Within PBEsol, the Σ41 (443)[1-10] symmetric tilt grain boundary in CsCl-type IrAl (remark: not checked against measurements; may depend on the cell's size) is found to have a grain boundary energy of 1.416 J m-2. rutile-structured TiO₂ ((110) film at +2% biaxial strain, space group Ima2, the ideal rutile cell's axes a ≤ b, single domain at 0 K and fixed strain) was studied in PBEsol (remark: the same calculation in r2SCAN+rVV10 missed its lab check; functionals disagree on how polar it is; the cell is polar, so this may be a frozen ferroelectric's response; undoped rutile TiO2 comes out much too soft), where its orientationally averaged static dielectric constant equals 338, its out-of-plane static dielectric constant equals 147, its static dielectric constant ε0 in the a direction equals 160, its static dielectric tensor component εbb equals 160 and its total (ionic + electronic) dielectric constant in the c direction equals 690. A Zn atom (bonded to 4 O at 1.89 to 2.06 Å) (the lower in coupling of 2 such) in a-InGaZnO₄ obtained at a quenching rate of 3 K ps⁻¹ (melt-quench model no. 4, without defects) was studied in r2SCAN (remark: such values missed their lab check; a learned potential made the glass), where its C_Q(⁶⁷Zn) equals -21.5 MHz and its EFG asymmetry parameter η equals 0.65. Zn-doped SrTiO₃ perovskite (1 Zn replacing Sr per 8 f.u.) (stress-free, space group Amm2, pseudocubic axes a ≤ b ≤ c) was studied in PBEsol (remark: not checked against measurements; the cell is polar, so this may be a frozen ferroelectric's response; omits the quantum motion that keeps real SrTiO3 non-polar; includes local shifts around the defects), where its ionic polarisation (point-charge model, formal valences) equals 30.2 μC/cm2. The SSSF (4,2) on (0001) in silicon carbide (SiC) in P6₃mc (6H stacking, Zhdanov sequence taken in the direction of the Si face, hole density of 2×10²⁰ /cm³ in the valence band) was studied in PBEsol on r²SCAN geometries (remark: not checked against measurements), where its fault energy per unit area equals 2.9 mJ/m². W(NtBu)2(NMe2)2 adsorbed on amorphous Si3N4 with 4.3 NH2 and 4.3 NH per nm² (non-dissociative adsorption, θ = 0.43 nm⁻²) was studied in HSE06-D3//r²SCAN+rVV10 (remark: not checked against measurements; partly dissociated, with a bond stretched by over 18%; one small patch, and a learned potential made the glass; the surface is metastable, as it has a lower form; a bond of the surface opens), where its ΔE_ads (negative means binding) equals -1.55 eV. an adlayer of CO on Si-terminated IrSi(011) (axes b < a < c) (1.57 nm² cell) was studied in RPBE//rev-vdW-DF2 (remark: not checked against measurements), where its integral adsorption energy per adsorbate at 0.6 nm⁻² (negative if bound) equals -1.08 eV, its integral adsorption energy per adsorbate at 2.5 nm⁻² (negative if bound) equals -1.07 eV, its integral adsorption energy per adsorbate at 5.1 nm⁻² (negative if bound) equals -1.05 eV, its integral adsorption energy per adsorbate at 10.2 nm⁻² (negative if bound) equals -0.63 eV and its integral adsorption energy per adsorbate at 12.7 nm⁻² (negative if bound) equals -0.28 eV. Within PBEsol on HSE06+D3(BJ) geometries, an O dangling bond (backed by one Hf) with F in place of the O (charge 0; 1.3 Å into the amorphous HfO2 from the interface; nearest its centre are F at 0.0 Å, Hf at 1.9 Å and O at 2.8 Å) in a stack of amorphous HfO₂ film on a monolayer of WSe₂ (remark: atoms' shifts narrowly missed their lab check; one small model of the interface) is found to have a defect-induced Hf 4f BE shift in the initial-state approximation (one atom, 1.9 Å from the defect center) of 0.27 eV, a defect-induced O 1s BE shift in the initial-state approximation (one atom, 2.8 Å from the defect center) of 0.07 eV, a defect-induced O 1s BE shift in the initial-state approximation (one atom, 2.9 Å from the defect center) of -0.02 eV, a defect-induced O 1s BE shift without final-state effects (one atom 3.0 Å from the defect center, lower signed value of the 2 site types there) of -0.17 eV, a change in O 1s binding energy on introducing the defect (initial-state model, single atom, higher in value of 2 kinds of site 3.0 Å from the defect centre) of 0.01 eV and a defect-induced Se 3d BE shift in the initial-state approximation (one atom, 3.2 Å from the defect center) of 0.01 eV. A full inhibitor layer of 3-hexyne (bound by hexyne + H* → C6H11*) on amorphous HfO2 with 6.7 OH per nm² (1.19 nm² cell, 2.5 molecules per nm²) was studied in r²SCAN+rVV10 (remark: one patch of a glass that a learned potential made; this layer may not form), where its HOMO level of the slab relative to vacuum equals -4.74 eV and its E_CBM − E_vac of the slab equals -1.20 eV. Within PBEsol on r²SCAN+rVV10 geometries, a shorted capacitor of wurtzite GaN (0001) between C-ended TaC(111) electrodes (8 cation planes thick, rock-salt TaC strained to fit the film, single domain) (remark: the same calculation in HSE06 missed its lab check; an interface reacted; in GaN, electron barriers came out too high and hole barriers too low) is found to have an electron barrier height for polarization directed away from the interface of 0.45 eV, an n-type Schottky barrier with polarisation pointing towards the interface of 1.24 eV, a hole SBH at the interface on the tail side of the polarization vector of 1.45 eV and a Schottky barrier for holes ΦBp (P toward the contact) of 0.66 eV. Within r²SCAN+rVV10, a C atom (in CH3; bonded to 3 H, and to 3 Ru of the surface) of the adsorbed product of the step InMe3 → InMe2* + Me* on clean Ru(0001) surface (coverage 0.99 × 10¹⁴ cm⁻²) (remark: the product may have lower forms) is found to have a smallest bonded C–H distance of 1.11 Å, a longest C–H bond of 1.12 Å, a closest C–Ru contact distance to the surface of 2.28 Å, a distance from C to the farthest surface Ru atom bonded to it of 2.30 Å and a vertical distance above the highest heavy atom of the adsorbate-free surface of 1.7 Å. adsorbed CH₃Cl on Si-terminated tetragonal WSi₂(112) was studied in rev-vdW-DF2 (remark: this method missed its lab check), where its binding energy to the surface (negative if bound) equals -0.36 eV and its formation energy w.r.t. CH₄(g) + HCl(g) + H₂(g) equals 0.48 eV. The reaction O-H* + Ru(cymene)(chd) → O-Ru(chd)(cymene·H)* (Ru(cymene)(chd) = (1,3-cyclohexadiene)(p-cymene)ruthenium) at a full inhibitor layer of acetic acid (bound by AcOH + OH* → C2H3O2* + H2O; 3.4 per nm²) on amorphous SiO2 with 4.1 OH per nm² (1.45 nm² cell, gas at 10 Pa) was studied in transition-state theory on r²SCAN+rVV10 (remark: not checked against measurements; an unconfirmed saddle; one patch of a glass that a learned potential made; the product can fall back, so it assumes a further step that takes 1 s; the slab has a lower form; with estimated vibrations), where its log10 of the net rate per site in s⁻¹ at 150 °C, ignoring competing reactions equals -31.1, its log10 of the net rate per site in s⁻¹ at 250 °C, ignoring competing reactions equals -28.3 and its log10 of the net rate per site in s⁻¹ at 350 °C, ignoring competing reactions equals -26.3. thermal ALD of Mo3Si on Si-terminated Mo3Si(110) from MoI4, then SiH2I2 (doses: 10 Pa for 2 s then 100 Pa for 10 s, with 5 s purges) was studied in a mean-field microkinetic model on rev-vdW-DF2 (worse than guessing on published processes) (remark: this model missed its lab check; growth from the precursor alone may be false; some by-products' volatility is assumed; by-products leave only because the model's crowding weakens their binding; unlimited, CVD-like growth from an endless supply of gas, off the film's composition), where its net per-cycle Mo growth at 400 °C equals 6600 atoms/nm² and its net per-cycle Si growth at 400 °C equals 13000 atoms/nm². a free pair of neutral beryllium and aluminum atoms (lowest electronic state found, unrestricted calculation) was studied in scalar-relativistic LDA (remark: unlike r2SCAN's), where its twice the total spin projection (2S_z) at 0.7 Å equals 1, its twice the total spin projection (2S_z) at 0.8 Å equals 1, its twice the total spin projection (2S_z) at 0.9 Å equals 1 and its twice the total spin projection (2S_z) at 1 Å equals 1. scandium substituted on the hafnium site at the 180° domain wall on (010) in ferroelectric Pca2_1 HfO₂ (tetragonal order reversed and polar layers in registry across the DW (local Pbca structure), defect charge -1, site (0, 0, 0) of the nonpolar reference cell, 1 defect/53 Å² of DW, DW propagation by O displacement across the cation plane) was studied in r²SCAN on r²SCAN+rVV10 geometries (remark: not checked against measurements; uncorrected for its images' field, which can attract the wall), where its domain-wall step barrier through the defect, easier direction equals 0.938 eV, its domain-wall step barrier through the defect, harder direction equals 0.941 eV, its largest overall uphill energy for the domain wall to get past the defect, easier of the two directions equals 0.938 eV and its Ea for domain-wall motion past the defect (overall, hard direction) equals 0.941 eV. Within HSE06, tungsten aluminum boride (WAlB) in Cmcm (remark: not checked against measurements) is found to have a ρ₀λ product along a (constant mean free path approximation) of 14.6 ×10⁻¹⁶ Ω m², a resistivity–mean free path product for transport along b, constant-λ approximation of 65.8 ×10⁻¹⁶ Ω m², a (ρ₀λ)_c, constant mean free path of 25.0 ×10⁻¹⁶ Ω m² and an orientation-averaged ρ₀λ figure of merit in the constant-mean-free-path approximation of 24.3 ×10⁻¹⁶ Ω m². Within r²SCAN ΔSCF, the O-Ge pair (Oᵢ–Ge_{Al}) in sapphire (alumina) (charge -3, atom: Ge with 7 O at 1.98 to 2.54 Å, part of the defect) (remark: such values missed their lab check) is found to have a ΔEB(Ge 2p) relative to Ge_Al (q = +1) of -4.20 eV, an initial-state contribution to the Ge 2p core-level shift relative to substitutional Ge on the Al site in charge state +1 of -4.06 eV and a final-state screening term in ΔEB(Ge 2p) relative to Ge_Al(q = +1) of -0.14 eV. Within HSE06, Mo on Si's site in Si2ON2 in Cmc21 (remark: less sure for a partly filled d or f shell; the host's gap may be too narrow) is found to have a trap level Et − Ev (2+/+) of 0.90 eV, a trap depth Ec − Et (2+/+) of 5.69 eV, a trap level Et − Ev (+/0) of 2.32 eV, a trap depth Ec − Et (+/0) of 4.27 eV, a trap level Et − Ev (0/-) of 4.82 eV and a trap depth Ec − Et (0/-) of 1.77 eV. the reaction SnF₄(OH₂)(g) + e⁻ → SnF₄⁺(g) + H₂O(g) + 2e⁻ was studied in PBE0-D3(BJ)//ωB97X-D3(BJ) (remark: not checked against measurements), where its reaction threshold energy from thermochemistry at 0 K equals 14.52 eV. Within r²SCAN+rVV10, Si₀.₅Ge₀.₅(100)-(2×1), with one H on each dimer atom, after adsorbing 3.3 HCl per nm² (surface area of 1.23 nm² per cell) (remark: a rebuilt layer, which a real surface needn't reach; one random arrangement of the alloy; this method missed its lab check on level shifts) is found to have a slab VBM vs. vacuum of -5.51 eV and an E_LUMO − E_vac of the slab of -3.91 eV. Within ωB97M-V/SMD//B3LYP-D4, hydrolysis of the Si–O bond in the SiO₂ cluster model SiF₃-OSi(OH)F₂ by H2O in aqueous solution (neat H₂O, associative path, 3 added explicit H₂O) (remark: this method missed its lab check) is found to have a ΔG(separated reactants → reactant complex) at 25 °C of 12.6 kJ/mol, a G_rel of the 1st intermediate (adduct, T = 25 °C, referenced to separated reactants) of -6.9 kJ/mol, a Gibbs energy ΔG of transition state 2 (transfer of hydrogen) relative to the infinitely separated reactants at 25 °C of -2.9 kJ/mol, a G(INT2, adduct) − G(separated reactants) at 25 °C of -8.8 kJ/mol, a relative Gibbs energy of TS3 (Si-O scission and H transfer, 25 °C, separated reactants = 0) of 17.5 kJ/mol and a free energy of the product complex with respect to the isolated reactants at 25 °C of 8.6 kJ/mol. The reaction OH* → O* + H* (ligand's decomposition on a metal; following H2O → OH* + H) on bare Ir(111) (1.02 nm² cell) was studied in r²SCAN+rVV10 (remark: not checked against measurements), where its ΔrE equals -0.26 eV. Within HSE06-D3(BJ)//r²SCAN+rVV10 with a ωB97M-V cluster correction, the etch step (*Si)(*SiH)2SiH + HCl(g) → (*Si)(*SiH)SiHCl + *SiH2 (HCl breaking the Si-Si chain bond) on H-covered Si(110) with one adatom bound to each topmost Si (simulation cell of 1.25 nm²) (remark: not checked against measurements) is found to have an energy change on adsorption of the intact reactant (negative if bound) of -0.14 eV and a relative energy of the product (separated reactants = 0) of 0.00 eV. Interstitial C (Cᵢ) in titanium disilicide (TiSi₂) in Fddd (energetically favored site, carbon surrounded by 4 Si, supplied by CH₄ decomposition giving off H₂) was studied in r2SCAN (remark: not checked against measurements), where its energy of solution ΔE_sol (ZPE not included) equals 3.32 eV and its ZPE-corrected solution energy equals 2.74 eV. Within r²SCAN+rVV10, SiCl₄/RuAl(110), clean surface (non-dissociative adsorption, θ = 1.00 nm⁻²) (remark: at best metastable, as a reacted form is lower in r2SCAN+rVV10) is found to have a net atoms-in-molecules (Bader) charge on the adsorbate of -0.06 e and a work function change upon adsorption of -0.70 eV. Within RPBE + defect scattering theory, a Mn-for-Sc substitution (Mn_{Sc}) in scandium trialuminide (Al₃Sc) in Pm3̄m (remark: not checked against measurements) is found to have a residual resistivity per atomic percent in the dilute limit of 13.9 μΩ cm per at.%. Within r²SCAN+rVV10, methanesulfonic acid adsorbed on clean Cu(111) surface (A = 0.88 nm² per cell) is found to have an adsorption-induced change in cell dipole moment, positive with the positive end outward of 0.01 e Å, an adsorption-induced change in work function, ΔW of 0.00 eV, a zero-point energy correction to the adsorption energy of -0.02 eV and a harmonic adsorption entropy at 250 °C and 1 bar of -161 J/(mol K). gaseous TiHF (name: fluorohydridotitanium) was studied in binary-encounter-Bethe (BEB) theory on Hartree-Fock orbitals with an ωB97M-V threshold (remark: not checked against measurements; Hartree-Fock's electronic state may differ from DFT's), where its maximum total electron ionization cross section σ_max equals 5.14 Å² and its electron energy E_max at peak ionization cross section equals 86 eV. the polar Pca2₁ phase of ZrO₂ with 6.25 cat.% Sc and compensating vacancies on 1.56% of O sites ((001) thin film, 0% epitaxial strain, one Zr₃₀Sc₂O₆₃ SQS supercell, lowest unconstrained path found for ferroelectric switching of 32 f.u.) was studied in r²SCAN+rVV10, where its V‡ per cation site equals 33.93 Å³ and its theoretical E_gap (at the transition state) equals 3.99 eV. gaseous W(CO)2⁺ (quartet, cation of: dicarbonyltungsten) was studied in PBE0-D3(BJ)//ωB97X-D3(BJ) (remark: the doublet is spin-contaminated, so the true gap may differ much; a ground state's spin is unsure), where its electronic energy of the S = 1/2 state relative to the S = 3/2 state equals 0.60 eV. Within LAK on r²SCAN geometries, an O atom (bonded to 2 Ga and 1 Zn; 3.76 Å from the defect) at interstitial H (charge -1; as a hydroxyl; nearest metals Ga at 2.5 Å, Ga at 2.5 Å, Zn at 2.6 Å, Zn at 2.7 Å and Ga at 3.1 Å) in amorphous ternary oxide containing gallium and zinc in a mole ratio of 2 to 1 (remark: such values missed their lab check; a learned potential made the glass; metals trap two of the electrons, and in HSE06 such forms are almost never as stable as charge +1; includes a lasting rearrangement of the glass) is found to have a ¹⁷O C_Q of -3.60 MHz.